Simulation summary

1. Cd3Mg4S6Se (space group R3m, rhombohedral): PBEsol c13 39.73 GPa, c33 90.98 GPa, c44 14.69 GPa, VRH Poisson's ratio 0.363, speed of sound (longitudinal, polycrystalline) 4.795 km/s, transverse elastic wave velocity in the polycrystal 2.223 km/s
2. Ba4FIN2 (space group R-3m, rhombohedral): PBEsol c13 30.63 GPa, c33 74.15 GPa, c44 20.84 GPa, VRH Poisson's ratio 0.301, speed of sound (longitudinal, polycrystalline) 3.593 km/s, transverse elastic wave velocity in the polycrystal 1.918 km/s
3. Cs2Li2SeTe (space group P4mm, tetragonal): PBEsol c13 12.93 GPa, c33 28.43 GPa, c44 8.49 GPa, VRH Poisson's ratio 0.253, speed of sound (longitudinal, polycrystalline) 2.792 km/s, transverse elastic wave velocity in the polycrystal 1.606 km/s
4. ZnTiN2 (space group I-42d): PBEsol c13 150.2 GPa, c33 228.7 GPa, c44 80.13 GPa, VRH Poisson's ratio 0.349, speed of sound (longitudinal, polycrystalline) 7.079 km/s, transverse elastic wave velocity in the polycrystal 3.410 km/s
5. Al2AuLiS4 (space group I-4, tetragonal): PBEsol c13 54.43 GPa, c33 83.32 GPa, c44 22.14 GPa, VRH Poisson's ratio 0.358, speed of sound (longitudinal, polycrystalline) 4.726 km/s, transverse elastic wave velocity in the polycrystal 2.225 km/s
6. AgAsBa2 (space group R-3m, rhombohedral): HSE06 c13 12.49 GPa, c33 23.98 GPa, c44 12.45 GPa, VRH Poisson's ratio 0.254, speed of sound (longitudinal, polycrystalline) 2.735 km/s, transverse elastic wave velocity in the polycrystal 1.571 km/s
7. In5P4As (space group I-4): PBEsol c13 51.04 GPa, c33 91.50 GPa, c44 41.55 GPa, VRH Poisson's ratio 0.292, empirical Vickers hardness estimate 4.699 GPa, speed of sound (longitudinal, polycrystalline) 4.626 km/s
8. Ni2W (space group P6/mmm, hexagonal): PBEsol c13 142.2 GPa, c33 579.1 GPa, c44 72.97 GPa, VRH Poisson's ratio 0.325, speed of sound (longitudinal, polycrystalline) 5.554 km/s, transverse elastic wave velocity in the polycrystal 2.831 km/s
9. As2Ba2Ca2O (space group I4/mmm, tetragonal): PBEsol c13 22.22 GPa, c33 86.88 GPa, c44 23.23 GPa, VRH Poisson's ratio 0.230, speed of sound (longitudinal, polycrystalline) 4.455 km/s, transverse elastic wave velocity in the polycrystal 2.639 km/s
10. AlMn2Si (space group I4mm, tetragonal): PBEsol c13 116.4 GPa, c33 363.2 GPa, c44 74.24 GPa, VRH Poisson's ratio 0.264, speed of sound (longitudinal, polycrystalline) 7.656 km/s, transverse elastic wave velocity in the polycrystal 4.334 km/s
11. FrGaO2 (space group I-42d, tetragonal): r2SCAN c13 61.13 GPa, c33 87.58 GPa, c44 42.54 GPa, VRH Poisson's ratio 0.312, speed of sound (longitudinal, polycrystalline) 4.027 km/s, transverse elastic wave velocity in the polycrystal 2.105 km/s
12. NbAu2Ag (space group P4/mmm): PBEsol c13 148.0 GPa, c33 209.8 GPa, c44 74.61 GPa, unscreened plasma energy averaged over polarisation directions 6.405 eV, bare in-plane plasma frequency ωp,ab 7.028 eV, Drude plasma frequency for light polarized along c 4.929 eV
13. AuIn2Zr (space group P4/mmm, tetragonal): PBEsol c13 84.36 GPa, c33 165.8 GPa, c44 59.55 GPa, VRH Poisson's ratio 0.307, speed of sound (longitudinal, polycrystalline) 4.079 km/s, transverse elastic wave velocity in the polycrystal 2.151 km/s
14. In2NiPd (space group P4/mmm, tetragonal): HSE06 c13 113.9 GPa, c33 167.9 GPa, c44 65.96 GPa, VRH Poisson's ratio 0.352, speed of sound (longitudinal, polycrystalline) 4.337 km/s, transverse elastic wave velocity in the polycrystal 2.070 km/s
15. S8Sn3Zr (space group R-3m, rhombohedral): PBEsol c13 18.21 GPa, c33 77.48 GPa, c44 21.37 GPa, VRH Poisson's ratio 0.241, speed of sound (longitudinal, polycrystalline) 4.122 km/s, transverse elastic wave velocity in the polycrystal 2.407 km/s
16. CdPbSSe (space group P-6m2): LDA c13 54.13 GPa, c33 134.5 GPa, c44 13.35 GPa, VRH Poisson's ratio 0.381, speed of sound (longitudinal, polycrystalline) 3.533 km/s, transverse elastic wave velocity in the polycrystal 1.547 km/s
17. Ga2HfMg (space group P4/mmm, tetragonal): PBEsol c13 64.58 GPa, c33 185.5 GPa, c44 63.33 GPa, VRH Poisson's ratio 0.236, speed of sound (longitudinal, polycrystalline) 4.636 km/s, transverse elastic wave velocity in the polycrystal 2.725 km/s
18. Mn3Pb (space group P63/mmc, hexagonal): HSE06 c13 28.62 GPa, c33 97.89 GPa, c44 40.65 GPa, maximum site-projected spin moment 4.367 μ_B, VRH Poisson's ratio 0.256, speed of sound (longitudinal, polycrystalline) 3.440 km/s
19. CuGa2Ta (space group P4/mmm, tetragonal): PBEsol c13 113.3 GPa, c33 266.1 GPa, c44 86.69 GPa, unscreened plasma energy averaged over polarisation directions 5.394 eV, bare in-plane plasma frequency ωp,ab 5.262 eV, Drude plasma frequency for light polarized along c 5.651 eV
20. Se2SnSr (space group R-3m, rhombohedral): PBEsol c13 39.48 GPa, c33 77.19 GPa, c44 42.07 GPa, VRH Poisson's ratio 0.268, speed of sound (longitudinal, polycrystalline) 4.038 km/s, transverse elastic wave velocity in the polycrystal 2.274 km/s
21. BaIn2Sb (space group P4mm, tetragonal): HSE06 c13 19.71 GPa, c33 43.91 GPa, c44 20.88 GPa, VRH Poisson's ratio 0.269, speed of sound (longitudinal, polycrystalline) 2.943 km/s, transverse elastic wave velocity in the polycrystal 1.654 km/s
22. Au3RbTe2 (space group P-3m1, trigonal): PBEsol c13 13.51 GPa, c33 11.76 GPa, c44 15.28 GPa, VRH Poisson's ratio 0.294, speed of sound (longitudinal, polycrystalline) 1.662 km/s, transverse elastic wave velocity in the polycrystal 0.897 km/s
23. HfTi2Pt4P4 (space group I-42m): PBEsol c13 129.1 GPa, c33 174.4 GPa, c44 56.48 GPa, VRH Poisson's ratio 0.371, speed of sound (longitudinal, polycrystalline) 4.502 km/s, transverse elastic wave velocity in the polycrystal 2.040 km/s
24. MgCdZn2Te4 (space group P-42m): PBEsol c13 36.68 GPa, c33 61.47 GPa, c44 22.53 GPa, VRH Poisson's ratio 0.327, speed of sound (longitudinal, polycrystalline) 3.561 km/s, transverse elastic wave velocity in the polycrystal 1.804 km/s
25. CoFe3Ni2 (space group P4/mmm, tetragonal): r2SCAN c13 174.6 GPa, c33 266.9 GPa, c44 14.13 GPa, maximum site-projected spin moment 2.946 μ_B, VRH Poisson's ratio 0.445, speed of sound (longitudinal, polycrystalline) 5.197 km/s
26. BiInS2 (space group R3m, rhombohedral): PBEsol c13 23.16 GPa, c33 51.19 GPa, c44 13.27 GPa, VRH Poisson's ratio 0.311, speed of sound (longitudinal, polycrystalline) 2.979 km/s, transverse elastic wave velocity in the polycrystal 1.561 km/s
27. NbPt (space group P4/mmm): r2SCAN c13 177.5 GPa, c33 429.8 GPa, c44 158.7 GPa, VRH Poisson's ratio 0.290, speed of sound (longitudinal, polycrystalline) 5.280 km/s, transverse elastic wave velocity in the polycrystal 2.873 km/s
28. InSbCl6 (space group P312): BEEF-vdW c13 3.45 GPa, c33 17.48 GPa, c44 1.81 GPa, VRH Poisson's ratio 0.333
29. BiCdCl6In (space group P312, trigonal): PBEsol c13 13.09 GPa, c33 15.53 GPa, c44 6.81 GPa, VRH Poisson's ratio 0.354, speed of sound (longitudinal, polycrystalline) 2.517 km/s, transverse elastic wave velocity in the polycrystal 1.198 km/s
30. Cl6Cs2GaLi (space group P-3m1, trigonal): PBEsol c13 2.76 GPa, c33 38.83 GPa, c44 3.39 GPa, VRH Poisson's ratio 0.281, speed of sound (longitudinal, polycrystalline) 2.615 km/s, transverse elastic wave velocity in the polycrystal 1.444 km/s
31. IrLiS2 (space group P-3m1, trigonal): PBEsol c13 40.30 GPa, c33 91.56 GPa, c44 31.34 GPa, VRH Poisson's ratio 0.265, speed of sound (longitudinal, polycrystalline) 4.500 km/s, transverse elastic wave velocity in the polycrystal 2.544 km/s
32. MoRhZr2 (space group P4/mmm, tetragonal): PBEsol c13 117.2 GPa, c33 276.1 GPa, c44 52.09 GPa, unscreened plasma energy averaged over polarisation directions 4.699 eV, bare in-plane plasma frequency ωp,ab 4.861 eV, Drude plasma frequency for light polarized along c 4.357 eV